According to r2SCAN, CoFe₁₄Si (space group Cmmm) has an average volume per atom of 11.6 Å³ per atom.

According to r2SCAN, NbOZr₃ (space group Pm-3m) has a L* (CIELAB colour) of 81, a CIELAB a* (+ red, − green) of 2, a CIELAB b* of 1 and a C*ab of 2.

At the r2SCAN level, SrMgZnIn2 (space group I4mm) shows a reflectivity (450 nm) of 62 %, a reflectivity (550 nm) of 60 %, a reflectivity (633 nm) of 58 % and a reflectivity (650 nm) of 60 %.

According to r2SCAN, β-WB (space group Cmcm) has a shortest B–B bond length of 1.86 Å and a W–B nearest-neighbor distance of 2.32 Å.

At the r2SCAN+U level, B₂CoLi₃O₆ (space group P-1) shows an effective hole mass along a direction tilted 9° from the normal to the b–c plane of 10 m_e and a hole effective mass along a direction 16° from [01−1] of 43 m_e.

At the r2SCAN level, InMgY₆ (space group P4/mmm) shows a net magnetization of 0.42 μ_B/atom.

According to r2SCAN, HfMg₂Zn₉ (space group R-3m) has a mean atoms-in-molecules (AIM) basin volume for Mg of 6.4 Å3, a mean atoms-in-molecules (AIM) basin volume for Hf of 17.6 Å3 and a mean atoms-in-molecules (AIM) basin volume for Zn of 17.4 Å3.

At the r2SCAN level, CoFeTi₆ (space group Amm2) shows a Ti 3d partial density of states at the Fermi level per eV per Ti atom of 0.94, a Fe 3d partial density of states at the Fermi level per eV per Fe atom of 0.50 and a Co 3d partial density of states at the Fermi level per eV per Co atom of 0.59.

At the r2SCAN level, FeB-type manganese monoboride (space group Pnma) shows a density of states at the Fermi level of 0.19 per eV per atom.

At the r2SCAN level, Al₂O₆Sb (space group P4₂/mnm) shows a total DOS at the Fermi energy calculated with SOC of 0.41 per eV per atom.

According to r2SCAN+rVV10, CuFrMgSe₂ (space group Cmme) has a me* (DOS) of 0.40 m_e, an effective DOS Nc (T = 300 K) of 6.3e+18 per cm³, a ΔE to next CB of 0.62 eV, a hole effective mass mp* of 1.7 m_e, a mdh* of 3.1 m_e and an effective valence band density of states (300 K) of 1.4e+20 per cm³.

At the r2SCAN level, the Mössbauer signal from 121Sb nuclei in Hf₂InSb₃ (space group P-4m2) shows an average isomer shift relative to InSb of 0.65 mm/s.